Simulation summary

Calculations on a neutral O vacancy (next to 3 Al and 1 Zn) in MgZnAl4O8 [F-43m] (28-atom cell, from the pure elements) with PBEsol yield an E_form of 5.9 eV.

Calculations on neutral C_Si (site 5 of 7) in monoclinic ordered Sn0.125Si0.875C [#6] (32-atom cell, from the pure elements) with vdW-DF2 (remark: doubtful: it includes the strain energy of another functional's geometry) yield an E_form of 3.1 eV.

With LDA, we obtain for neutral Li_Ta in ferroelectric lithium tantalate [#161] (40-atom cell, from the pure elements) (remark: doubtful: it includes the strain energy of another functional's geometry) an E_form of 14.0 eV.

With PBE, we obtain for neutral V_O (site 1 of 2) in orthorhombic SiO2 (silica) [#33] (24-atom cell, Si-rich) an E_form of 0.8 eV.

With MACE-MPA-0 (machine-learned potential), we obtain for neutral V_Si in monoclinic AlY2Si2 [#12] (35-atom cell, from the pure elements) an E_form of 1.8 eV.

Calculations on neutral V_Al (3-fold site) in monoclinic Al3La3N2O6 [#8] (28-atom cell, from the pure elements) with PBEsol yield an E_form of 7.8 eV.

With PET-OMat-S (machine-learned potential), we obtain for neutral V_N in rhombohedral Ca2NI [#166] (28-atom cell, from the pure elements) an E_form of 3.0 eV.

With MACE-MPA-0+D3(BJ) (machine-learned potential), we obtain for neutral W_i in orthorhombic ordered W0.25Mo0.75S2 [#25] (24-atom cell, from the pure elements) an E_form of 1.4 eV.

With LDA, we obtain for neutral V_As (site 1 of 4) in monoclinic Ba2As2Se5 [#4] (36-atom cell, from the pure elements) (remark: doubtful: it includes the strain energy of another functional's geometry) an E_form of 2.0 eV.

Calculations on neutral V_C in orthorhombic Si3C [#44] (40-atom cell, Si-rich) with SevenNet-0 (machine-learned potential) (remark: doubtful: it relaxed to a cell whose proportions differ from the given one's by over 8%) yield an E_form of 1.2 eV.

Calculations on neutral V_O (4-fold site) in boehmite (HAlO2) [#36] (under +0.8% of biaxial strain in the (010) plane, 32-atom cell, from the pure elements) with SevenNet-l3i5+D3(BJ) (machine-learned potential) yield an E_form of 7.9 eV.

With PBEsol, we obtain for a neutral H interstitial in AlIn3O6 [R3] (40-atom cell, from the pure elements) (remark: doubtful: it includes the strain energy of another functional's geometry) an E_form of 0.6 eV.